Compound & Method & Remark & Interlayer mass-transport rate per path, hopping mechanism, downward, at 25 °C [s⁻¹] & Interlayer mass-transport rate per path, hopping mechanism, downward, at 100 °C [s⁻¹] & Interlayer mass-transport rate per path, hopping mechanism, downward, at 250 °C [s⁻¹] & Interlayer mass-transport rate per path, hopping mechanism, downward, at 400 °C [s⁻¹] \\
\hline
Rh/Ag(100), single adatom at a close-packed step & transition-state theory on r2SCAN+rVV10 & this method missed its lab check on barriers; the adatom is metastable, as it's lower once it enters or rearranges the surface & 2.2e-08 & 0.00026 & 11 & 4200 \\
isolated Cu adatom at the A step of stepped Os(0001) (square microfacet) & transition-state theory on r2SCAN+rVV10 & this method missed its lab check on barriers & 4.9e+07 & 4.3e+08 & 5.1e+09 & 2e+10 \\
one adsorbed iridium atom at a step with a triangular microfacet (B type) on the (111) surface of platinum & transition-state theory on r2SCAN+rVV10 with PBEsol's prefactor & this method missed its lab check on barriers; functionals disagree on its spin; the slab's magnetism may be an artefact & 3.2 & 800 & 430000 & 1.4e+07 \\
a single Sn adatom at a close-packed step of Ir(100) & transition-state theory on r2SCAN+rVV10 & this method missed its lab check on barriers & 1.4e-06 & 0.0066 & 100 & 21000 \\